Computed values

Compound  Space group  System  Theory  Remark  Result
AlMe3 adsorbed on chlorinated rutile TiO2(110), with 2.6 terminal Cl and 2.6 bridging Cl per nm²  -  coverage 0.87 per nm², intact  ωB97M-V//r2SCAN+rVV10  not checked against measurements; depends on the slab's thickness; counts from the monomer, though the vapour can be largely dimers; at best metastable, as a reacted form is lower in r2SCAN+rVV10  E_ads (negative for stable adsorption) -1.29 eV
a-In–Ga–Zn–O with cation ratio In:Ga:Zn = 5:1:6  -  O atom (bonded to 1 In and 2 Zn; 1.61 Å from the defect) at an O vacancy holding two H (charge +2; as one H on metal and a hydroxyl; the missing O was bonded to 2 In and 1 Ga; nearest metals Ga at 1.7 Å, In at 2.1 Å, Zn at 3.2 Å, In at 3.3 Å and Zn at 3.4 Å)  r²SCAN  such values missed their lab check; a learned potential made the glass  ¹⁷O quadrupole coupling constant (C_Q) 3.21 MHz; quadrupolar asymmetry parameter ηQ 0.69
a-In–Ga–Zn–O with cation ratio In:Ga:Zn = 4:2:3  -  O atom (bonded to 1 In and 2 Ga; 3.36 Å from the defect) at interstitial H (charge +1; as a hydroxyl; nearest metals Zn at 2.5 Å, In at 2.6 Å, In at 2.9 Å, In at 3.1 Å and Ga at 3.2 Å)  HSE06 on r2SCAN geometries  such values missed their lab check; a learned potential made the glass  ¹⁷O quadrupole coupling constant (C_Q) 5.60 MHz
Si_Hf in the Pt(111)/m-HfO₂(010)/Pt(111) stack  -  within the monoclinic HfO₂ layer, d = 3.2 Å from the electrode's outermost plane, interface 1, 7 O neighbours, 9.4×10¹³ cm^-2  LAK  one site in one model; the defect moves or rebonds away from this site; run without spin  electron transfer to the electrode from the defect (QTAIM/Bader), number of electrons -0.11; net Bader charge of the Si atom 3.35 e
a-In–Ga–Zn–O with cation ratio In:Ga:Zn = 1:1:2  -  Ga atom (bonded to 4 O; 3.17 Å from the defect) at an O vacancy holding one H (charge -1; as H on metal; the missing O was bonded to 2 Ga and 1 Zn; nearest metals In at 1.8 Å, Zn at 2.1 Å, Ga at 2.7 Å, In at 3.0 Å and Ga at 3.1 Å)  r²SCAN  not checked against measurements; a learned potential made the glass; it may ionize in a larger cell; metals trap two of the electrons, and in HSE06 such forms are almost never as stable as charge +1; without the cell's charged background, about 0.2 eV higher per unit of positive charge; with the core hole its sign may differ  initial-state gallium 1s core-electron binding energy minus its mean value in the film without defects -0.21 eV; change in the atom's initial-state Ga 1s binding energy on introducing the defect 0.28 eV
bare (0001)-oriented ruthenium surface  -  Cl atom (bonded to W) of intact adsorbed WCl5, adsorbate coverage of 0.99 per nm²  r2SCAN on r2SCAN+rVV10 geometries  at best metastable, as a reacted form is lower  Bader charge on Cl in the ground state -0.54 e
reaction Cu(dmap)* → Cu(CH3N(CH3)CH2C(CH3)O)* + H* on Cu(111)  -  dmap: 1-dimethylamino-2-propoxide  rev-vdW-DF2  the barrier may be too low, as DFT didn't follow the whole path  TS C···H distance (bond cleavage) 1.79 angstrom; rigid-slab imaginary frequency at the first-order saddle point, given as a positive number 451 cm^-1; transition-state net Bader charge of the adsorbate -0.13 e; ZPE correction to Ea,fwd -0.20 eV
Ni vacancy on Al-terminated D513 Ni2Al3(10-10)  -  most stable bulk-truncated termination  PBEsol  not checked against measurements; its lowest form is Al vacancy plus Al on Ni's site  effective formation energy (stoichiometric bulk reference, 300 °C) 0.21 eV
aqueous cleavage of the Si-O bond of Si(OH)-O at a corner of the prism Si6O9, on the edge between its two triangles, whose other corners bear H (a cluster model of SiO2) by water (helped by H3PO4)  -  3 additional explicit H₂O, etchant at 1 mol L⁻¹, associative reaction path  PBE0-D3(BJ)/SMD//B3LYP-D4  this method missed its lab check  Gibbs free energy of the reactant complex relative to the separated reactants at 25 °C 15.4 kJ/mol; ΔG‡(TS1) vs. separated reactants (Si–O formation, 25 °C) 61.0 kJ/mol; free-energy difference at 25 °C (first intermediate, an adduct, minus separated reactants) 48.0 kJ/mol; relative Gibbs energy of TS2 (2 H transfers, 25 °C, separated reactants = 0) 63.2 kJ/mol; ΔG of the second intermediate vs. separated reactants (adduct, 25 °C) 64.9 kJ/mol; relative Gibbs energy of transition state 3 (Si-O cleavage and 3 H transfers, separated reactants = 0, 25 °C) 95.2 kJ/mol
the reaction SiH2F* → SiH2* + F* on Si-terminated TaSi2(10-12)  -  -  harmonic transition-state theory on rev-vdW-DF2  this method missed its lab check on barriers; the surface itself rearranges  log10 of the forward rate constant in s⁻¹ at 200 °C 9.9; log10 of the forward rate constant in s⁻¹ at 300 °C 10.4; log10 of the forward rate constant in s⁻¹ at 400 °C 10.7; log10(k_rev/s⁻¹) at 300 °C, per site at unit coverages 9.3
m-HfO₂  -  Os_{Hf}, overall spin moment 0 μB when the defect charge is -2, 1 μB when it is -3  HISS  a lower electronic state was found; one charge is never the lowest (negative U); one vibration describes it poorly; the carrier changes its orbital on the way; the host also self-traps holes; from an extrapolated curve; such barriers missed their lab check, and real ones can be far lower  activation barrier for capture of a hole at charge -3, Marcus model 0.74 eV
the gas-phase reaction GaH2(NH2) → GaH(NH2) + H  -  -  a collision-limit estimate on ωB97M(2)//PBE0-D3(BJ)  not checked against measurements  log₁₀ of the upper-bound high-pressure-limit rate coefficient in s⁻¹ at 200 °C -20.9; log₁₀ of the upper-bound high-pressure-limit rate coefficient in s⁻¹ at 300 °C -14.2; log₁₀ of the upper-bound high-pressure-limit rate coefficient in s⁻¹ at 400 °C -9.6
hydroxylated MgO(111), with 13.1 bridging OH per nm²  -  reaction OH* + aniline → NHPh* + H2O (surface group's replacement), 0.91 nm² cell  rev-vdW-DF2//r2SCAN+rVV10  not checked against measurements; a lower path may exist; the product isn't quite the equation's  Ea (relative to the adsorbed state) 2.43 eV; apparent barrier referenced to separated reactants 1.93 eV; reverse barrier from the adsorbed products 0.18 eV
surface reaction CH₃C(CH₃)NC(ads) → CH₃C(CH₂)NC(ads) + H(ads) on Ni/Si-terminated NiSi(111) with 13.0 Si adatoms per nm²  -  supercell area of 1.16 nm²  rev-vdW-DF2  -  TS C···H distance (bond cleavage) 1.59 angstrom; rigid-slab imaginary frequency at the first-order saddle point, given as a positive number 985 cm^-1; transition-state net Bader charge of the adsorbate -2.41 e; ZPE correction to Ea,fwd -0.16 eV
an SnS-type monolayer of SnSe  -  at +4% strain along the zigzag axis with the other axis held, relaxed from a polar start  PBEsol with spin-orbit coupling  not checked against measurements; the polar form is unstable; another form is lower than the polar one  vacuum-aligned VBM (upper-side vacuum as zero, at 0.83 of the Γ-to-Y path) -4.309 eV; conduction band minimum relative to the vacuum above (at 0.80 of the way from Γ to X) -3.803 eV
polar orthorhombic (Pca21) Hf0.5Zr0.5O2 with Sr on 3.12% of the cation sites and compensating vacancies on 1.56% of the O sites  -  (001) film at 0% biaxial strain, one quasi-random Zr16Hf15SrO63 cell  r²SCAN  not checked against measurements  lattice constant a 5.278 angstrom; unit-cell dimension along the b axis 5.057 angstrom; unit-cell parameter c 5.102 angstrom
La substituting for Hf paired with an O vacancy at the 180° domain wall on (100) in polar orthorhombic (Pca2₁) HfO₂  -  with the tetragonal pattern reversed and the polar layers in register, charge +1, defect at (0, 0, 0) and (0.25, -0.25, 0.25) of the non-polar parent's cell, 3-fold O site, one defect per 51 Å² of wall  HSE06 on r2SCAN+rVV10 geometries  not checked against measurements; the defect's form is only metastable; uncorrected for its images' field, which can attract the wall  absolute value of the defect energy difference between the two domains 0.015 eV
gas-phase dissociation Co(NMe2) → Co + NMe2  -  -  r2SCAN-D4//ωB97X-D3(BJ)  not checked against measurements; a ground state's spin is unsure  bond dissociation energy at 0 K 2.28 eV
gas-phase dissociative electron attachment e⁻ + Ru(allyl)I(CO)3 → RuI(CO)3⁻ + allyl  -  -  PBE0-D3(BJ)//ωB97X-D3(BJ)  not checked against measurements  thermodynamic threshold energy at 0 K -0.39 eV
Gd-doped polar orthorhombic Hf₀.₅Zr₀.₅O₂ (Pca2₁) with Gd on 6.25% of cation sites and charge-compensating vacancies on 1.56% of O sites  -  film orientation (111), biaxial strain +3%, one Hf₁₅Zr₁₅Gd₂O₆₃ SQS, switching path: uniform, via tetragonal  r2SCAN+rVV10  this method missed its lab check; real films switch at far lower fields  intrinsic Ec from the steepest slope of the path (forward) 11.0 MV/cm; intrinsic coercive field for backward switching, from the steepest slope of the energy path 2.6 MV/cm
the gas-phase dissociation ZrCp(NMe2)3 → Zr(NMe2)3 + Cp  -  -  B2GP-PLYP-D3(BJ)//ωB97X-D3(BJ)  not checked against measurements  bond dissociation energy at 0 K 4.31 eV
TiSi  Pnma, #62  v_{Ti}  PBEsol  the same calculation in r2SCAN missed its lab check on diffusion in compounds  a-axis diffusion barrier 3.55 eV; diffusion activation energy Q along the a axis, defect formation plus migration, stoichiometric composition at 300 °C 5.94 eV; migration barrier along b 3.08 eV; Qb (formation plus migration), stoichiometric composition at 300 °C 5.47 eV; migration barrier along c 3.55 eV; Ea of diffusion along [001], formation energy included, stoichiometric material at 300 °C 5.94 eV
α-Al₂O₃  R3̄c, #167  Hᵢ-Oᵢ, charge 0, spin 1/2, about C1 symmetry, nucleus: Al with 6 O at 1.82 to 2.04 Å, 2.31 Å from the atom with the most spin  r2SCAN on HSE06 geometries  this charge is never the stable one; the isotropic part lacks core polarization  isotropic hyperfine parameter a for ²⁷Al -10.9 MHz; b(²⁷Al) = (A∥ − A_iso)/2 0.75 MHz
short-circuited SrNbO₃(001)/wurtzite Al₀.₆₇Sc₀.₃₃N(0001)/SrNbO₃(001) capacitor with NbO₂-terminated electrodes  -  8 cation planes thick, ordered alloy with zigzag chains of the rarer cation, cubic perovskite SrNbO3 strained to fit the film, abrupt single-domain model, polarity named as it started, at the interface that the polarization points toward  r2SCAN+rVV10  not checked against measurements; the film didn't stay uniform, so its phase and any polarization are only the starting ones  number of contacts per unit area between film N and electrode Nb atoms 6.0 per nm²; min. contact length (film N to electrode Nb) 2.30 angstrom; mean interfacial bond length between film N and electrode Nb 2.46 angstrom; number of contacts per unit area between film Al and electrode Nb atoms 12.1 per nm²; min. contact length (film Al to electrode Nb) 2.59 angstrom; mean interfacial bond length between film Al and electrode Nb 2.85 angstrom